First-principles data

Within PET-OMat-S (machine-learned potential), Fe3CoPt3Ni5 (Pmm2) (+3% biaxial strain in the (001) plane) is found to have an atomic volume of 12.7 Å3/atom. cubic NaBa₄V₃O₁₂ (Im3̄m) was studied in PBE+U, where its enthalpy of formation equals -2.77 eV per atom. Li2VO2 (C2/m) was studied in DFT-PBEsol, where its enthalpy of formation equals -1.80 eV per atom. trigonal Al₆PAs₂Sb₃ (P3m1) was studied in DFT-PBEsol, where its transverse elastic wave velocity in the polycrystal equals 2.957 km s⁻¹ and its Debye temperature from elastic constants equals 333.1 K. Sn2CGe (R3m) was studied in DFT-PBE, where its D(E) averaged from about 0.2 eV below to about 0.2 eV above EF equals 0.181 states/eV per atom. Within DFT-PBEsol, orthorhombic LaZnSn (Ima2) (ε = +1.6% along [010], all other strain components zero) is found to have a mean NN distance of 2.834 angstrom, a shortest Zn–neighbor distance in the first coordination shell of 2.554 angstrom and a d_max from Zn to its first coordination shell of 2.729 angstrom. Within DFT-r2SCAN, delafossite AgCrO₂ (R3̄m) is found to have a softest optical mode frequency at q = 0 (negative if unstable) of 90.92 cm-1. Within DFT-PBE, hexagonal Ir₂Ni₂GeSi (P6̄m2) is found to have an a-axis length of 4.020 angstrom, a lattice parameter c of 5.488 angstrom, a density of 13.02 g/cm^3 and a mean NN distance of 2.442 angstrom.